With r2SCAN+rVV10 with dielectric-dependent hybrid r2SCAN band edges, we obtain for AgInSe₂(103) (I4̄2d) with an AgAlSe₂(103) (I4̄2d) overlayer (remark: not checked against measurements) a valence-band offset (AgAlSe₂ minus AgInSe₂) of -0.52 eV and a conduction-band offset (AgAlSe₂ minus AgInSe₂) of 1.21 eV. With r2SCAN+rVV10 with HSE06 band edges, we obtain for MgO(100) (Fm3̄m) with an InGaO₃(112̄0) (P6₃/mmc) overlayer a valence-band offset (InGaO₃ minus MgO) of -0.24 eV and a conduction-band offset (InGaO₃ minus MgO) of -3.63 eV. Calculations on TaSi₂(0001) (P6₄22) on SrMg(110) (Pm3̄m) with r2SCAN+rVV10 yield a work per unit area to separate the interface into two free surfaces of 2.03 J/m^2, a shortest distance across the interface of 2.64 angstrom and a junction contact potential of 1.39 eV. With r2SCAN+rVV10, we obtain for the Al(001)/CoSi(110) interface an interlayer distance at the interface of 1.28 angstrom. With r2SCAN+rVV10, we obtain for P-6m2 MoP(10-10) on I-42d AgGaSe2(110) a shortest distance across the interface of 2.30 angstrom and a potential step due to the interface dipole of 0.57 eV. Calculations on V2Ga5 on GaN(0001) with r2SCAN yield an interfacial energy σ of 1.38 J/m^2. Calculations on MgSiAs₂(110) (I4̄2d) with an AgAlSe₂(110) (I4̄2d) overlayer with HSE06 (remark: not checked against measurements) yield a valence-band offset (AgAlSe₂ minus MgSiAs₂) of -0.64 eV and a conduction-band offset (AgAlSe₂ minus MgSiAs₂) of -0.09 eV. Calculations on W(110) (Im3̄m) on SnS₂(0001) (P3̄m1) with r2SCAN+rVV10 (remark: this method failed a lab check: work of separation) yield a work per unit area to separate the interface into two free surfaces of 3.11 J/m^2. Calculations on an InₓAl₁₋ₓSb (x = 0.8125)/InAs₁₋ₓSbₓ (x = 0.875) heterostructure grown on In₀.₈₁₂₅Al₀.₁₈₇₅Sb(001) with HSE06 + SOC (remark: a layer has next to no gap) yield a conduction-band offset (InAs₀.₁₂₅Sb₀.₈₇₅ minus In₀.₈₁₂₅Al₀.₁₈₇₅Sb) of -0.383 eV, a valence-band offset (In₀.₈₁₂₅Al₀.₁₈₇₅Sb minus InAs₀.₁₂₅Sb₀.₈₇₅) of -0.052 eV, a computed bandgap of In₀.₈₁₂₅Al₀.₁₈₇₅Sb of 0.423 eV and a computed bandgap of InAs₀.₁₂₅Sb₀.₈₇₅ of -0.013 eV. Calculations on Pm-3n V3Si(100) on Fm-3m LaTe(100) with r2SCAN+rVV10 yield a work per unit area to separate the interface into two free surfaces of 2.57 J/m^2, a shortest distance across the interface of 2.90 angstrom and a junction contact potential of 1.48 eV. Calculations on Ho(101̄0) (P6₃/mmc)/Ba₂HfS₄(001) (I4/mmm) with r2SCAN+rVV10 with HSE06 band edges (remark: this method failed a lab check: a barrier's change between two metals on one substrate; 4f levels left out) yield a φBn of -1.24 eV and a φBp of 2.87 eV. With r2SCAN+rVV10, we obtain for P3121 IrGe4(0001) on P-3m1 HfS2(0001) (remark: this method failed a lab check: work of separation) a work per unit area to separate the interface into two free surfaces of 0.80 J/m^2. With r2SCAN+rVV10 with HSE06 band edges, we obtain for I4/mmm Ba4Sb2O(101) on Cmc21 Si2N2O(110) a valence-band offset (Ba₄Sb₂O minus Si₂N₂O) of 2.82 eV and a conduction-band offset (Ba₄Sb₂O minus Si₂N₂O) of -2.87 eV. Calculations on NiSb(0001) (P6₃/mmc) on Pt₂Si₃(0001) (P6₃/mmc) with r2SCAN+rVV10 yield a work per unit area to separate the interface into two free surfaces of 3.70 J/m^2, a shortest distance across the interface of 2.49 angstrom and a junction contact potential of 0.36 eV. With HSE06, we obtain for Cl as an interstitial at the interface of TiSi(111) on Si(001) (1.12×10¹⁴ per cm²) (remark: another sort of site lies lower; a lone dopant may differ; an idealized interface; the same calculation in r2SCAN failed its lab check) an electron Schottky barrier height of 0.50 eV and a p-type Schottky barrier height of 0.65 eV. With r2SCAN+rVV10, we obtain for Pb(100) (Fm3̄m) on Co(100) (Fm3̄m) a work per unit area to separate the interface into two free surfaces of 2.12 J/m^2, a shortest distance across the interface of 2.81 angstrom and a junction contact potential of -0.54 eV. With r2SCAN, we obtain for crystalline Ta3AlN4 on amorphous ZrO2 with 2 O/nm² between them (remark: a learned potential made the glass) a workfunction of the detached gate metal of 5.144 eV and an ideal work of separation with unrelaxed surfaces of 2.751 J/m^2. Calculations on Cu₂HgGeS₄(001) (I4̄2m) with a Bi₂S₃(100) (Pnma) overlayer with r2SCAN+rVV10 with HSE06 band edges yield a valence-band offset (Bi₂S₃ minus Cu₂HgGeS₄) of -1.11 eV. Calculations on an InAs₁₋ₓPₓ (x = 0.8125)/InₓGa₁₋ₓAs (x = 0.4375) heterostructure grown on InP(001) with HSE06 + SOC yield a conduction-band offset (In₀.₄₃₇₅Ga₀.₅₆₂₅As minus InAs₀.₁₈₇₅P₀.₈₁₂₅) of -0.211 eV, a valence-band offset (InAs₀.₁₈₇₅P₀.₈₁₂₅ minus In₀.₄₃₇₅Ga₀.₅₆₂₅As) of -0.328 eV, a computed bandgap of InAs₀.₁₈₇₅P₀.₈₁₂₅ of 1.166 eV and a computed bandgap of In₀.₄₃₇₅Ga₀.₅₆₂₅As of 0.627 eV. With r2SCAN+rVV10 with HSE06 band edges, we obtain for SrMg(111) (Pm3̄m)/MgTe₂(100) (Pa3̄) (remark: this method failed a lab check: a barrier's change between two metals on one substrate) a φBn of 0.69 eV and a φBp of 1.06 eV. With a dielectric-dependent hybrid + SOC, we obtain for CaZrO3/Ba0.5Ca0.5HfO3 on CaZrO3(001) (remark: this method failed a lab check: barrier for electrons) a conduction-band offset (Ba₀.₅Ca₀.₅HfO₃ minus CaZrO₃) of -0.236 eV. With r2SCAN+rVV10 with HSE06 band edges, we obtain for Ir(001) on TiO2(110) (brookite structure) a φBn of 0.65 eV. With r2SCAN+rVV10 with HSE06 band edges, we obtain for Mg₂SiO₄(010) (Pnma) with a HgCdTe₂(100) (P4̄m2) [zincblende (110)] overlayer a valence-band offset (HgCdTe₂ minus Mg₂SiO₄) of 2.59 eV and a conduction-band offset (HgCdTe₂ minus Mg₂SiO₄) of -3.76 eV. Calculations on Fm-3m Fe3Al(110) on Im-3m V(110) with r2SCAN+rVV10 yield a work per unit area to separate the interface into two free surfaces of 5.67 J/m^2, a shortest distance across the interface of 2.44 angstrom and a junction contact potential of -0.26 eV.